First-principles data

When Rb2TiCl4F2 (C2/m) is calculated with r2SCAN+rVV10, the electron occupation of the 4p subshell per rubidium atom is 6.0, the occupied Rb 4p band center relative to the valence band maximum is -8.39 eV, the electron occupation of the 3d subshell per titanium atom is 2.0, the occupied Ti 3d band center relative to the valence band maximum is -3.09 eV, the electron occupation of the 3p subshell per chlorine atom is 5.5 and the occupied Cl 3p band center relative to the valence band maximum is -1.36 eV.
When trigonal ordered Mg0.5Hg0.5Se (#156) is calculated with r2SCAN+rVV10, the linear pressure coefficient of E_g is 44.2 meV/GPa, the computed slope of E_g versus the natural logarithm of volume is -2.27 eV, the computed rate of change of the minimum vertical gap with the natural logarithm of volume is -2.27 eV and the bulk modulus B is 51.4 GPa.